Within EAM (force field), Cu3Al in P6_3/mmc (biaxially strained by -2.25% in the (10-10) plane) is found to have a total energy per atom referenced to zero strain of 11.53 meV atom⁻¹ and a mean in-plane stress (negative in compression) of -7.133 GPa.

Within SevenNet-0 (machine-learned potential), BeHg3Te4 in P-4m2 is found to have a ΔH_f of -0.20 eV per atom.

Within DFT-r2SCAN, Sc4Zr2Al2SiC in I4/mmm (-1.2% uniaxial strain along [100]) is found to have an average volume per atom of 20.9 Å³ per atom.

Zr4Pd5In in P4/mmm (under uniaxial strain of +1% in the [110] direction) was studied in MACE-MPA-0 (machine-learned potential), where its total energy per atom referenced to zero strain equals 0.395 meV atom⁻¹ and its applied uniaxial stress (σ > 0 for tension) equals 0.668 GPa.

Within DFT-r2SCAN, Ba3Ta2CrO9 in P-3m1 (under uniaxial strain of -2% in the [0001] direction) is found to have a net magnetic moment μ of 0.13 μB per atom.

Within DFT-r2SCAN, LiSb3O4F2 in Amm2 (remark: doubtful: two programs disagree under PBEsol) is found to have a harmonic average of the effective mass of holes over crystal directions of 2.184 m_e.

TiBr2I2 in Cmmm (+1.8% shear strain between [001] and [100]) was studied in MACE-MPA-0+D3(BJ) (machine-learned potential) (remark: doubtful: it relaxed to a cell whose proportions differ from the given one's by over 8%), where its total energy per atom referenced to zero strain equals 0.252 meV atom⁻¹ and its shear component of the stress tensor equals 0.140 GPa.

Co5Ni in Cmmm (+0.8% uniaxial strain along [100]) was studied in EAM (force field), where its total energy per atom referenced to zero strain equals 0.245 meV atom⁻¹ and its applied uniaxial stress (σ > 0 for tension) equals 0.705 GPa.

Ru2NiAl in Fm-3m was studied in WC (remark: doubtful: it includes the strain energy of another functional's geometry), where its ΔH_f equals -0.15 eV per atom.

Within TM, BaSrY2O5 in P-1 (P-1 atomic arrangement with 100% mixed pairs) is found to have a harmonic average of the effective mass of holes over crystal directions of 1.444 m_e.

Within DFT-r2SCAN, Lu4Sc2RhO12 in P1 is found to have a net magnetic moment μ of 0.16 μB per atom.

Within PET-OMAD-S (machine-learned potential), LiNbIrAl in F-43m is found to have a longitudinal wave speed c_L in a polycrystal of 5.350 km s⁻¹, a v_t (polycrystal) of 2.879 km s⁻¹ and a Debye temperature from elastic constants of 393.9 K.

GeSe in P6_3/mmc (at 0.5 GPa) was studied in DFT (LDA), where its mean density of states in a window of roughly ±0.2 eV centred on E_F equals 0.153 states/eV per atom and its average v_F equals 6.237 10⁵ m/s.

Within MN15-L, Ti3Cr5 in Im-3m (remark: doubtful) is found to have a mean density of states in a window of roughly ±0.2 eV centred on E_F of 0.816 states/eV per atom, a spin polarization near E_F of -82.10 % and a largest atomic spin magnetic moment of 3.163 μB.

Within rVV10, Ge2H4O2SSe in Pc (at 1 GPa) is found to have a harmonic average of the effective mass of holes over crystal directions of 0.994 m_e.

Hf2Ga3Si in Fddd was studied in DFT-r2SCAN, where its average volume per atom equals 17.3 Å³ per atom.

Within DFT-HSE06, AgAlClBr3 in P1 is found to have a theoretical lowest direct bandgap of 4.905 eV and a harmonic average of the effective mass of holes over crystal directions of 2.084 m_e.

Within HSE12s, Be2Ge2P3As in C2 is found to have a theoretical VBM–CBM gap of 1.49 eV.

Within DFT-PBEsol, VHf2SeS5 in Cm is found to have a mean density of states in a window of roughly ±0.2 eV centred on E_F of 0.458 states/eV per atom, a spin polarization near E_F of 94.26 % and a largest atomic spin magnetic moment of 1.413 μB.

Within MACE-MPA-0 (machine-learned potential), LaYAl2O6 in Pmma (Pmma atomic arrangement with 67% mixed pairs) is found to have an average volume per atom of 10.8 Å³ per atom.

Within DFT-r2SCAN, Ag7Au2 in I4/mmm is found to have an average volume per atom of 17.3 Å³ per atom.

Within DFT-PBEsol, YSc2Ge4 in Immm (on the lattice of YSc2Si4) is found to have a mean density of states in a window of roughly ±0.2 eV centred on E_F of 0.325 states/eV per atom, a modulus of rigidity (Hill average) of 56.24 GPa, an aggregate Young's modulus Y (VRH) of 146.5 GPa, a ν_VRH of 0.302, a longitudinal wave speed c_L in a polycrystal of 5.655 km s⁻¹ and a v_t (polycrystal) of 3.010 km s⁻¹.

Cu2Se in Cmcm was studied in SevenNet-l3i5 (machine-learned potential), where its modulus of rigidity (Hill average) equals 15.26 GPa, its aggregate Young's modulus Y (VRH) equals 40.69 GPa, its ν_VRH equals 0.333, its longitudinal wave speed c_L in a polycrystal equals 3.142 km s⁻¹, its v_t (polycrystal) equals 1.571 km s⁻¹ and its Debye temperature from elastic constants equals 198.6 K. In experiments on Cu2Se (α, Fm-3m), the Debye temperature is 235 K.

PbMn2F6 in P-31m was studied in MS-PBEl (remark: doubtful: it includes the strain energy of another functional's geometry), where its ΔH_f equals -2.36 eV per atom.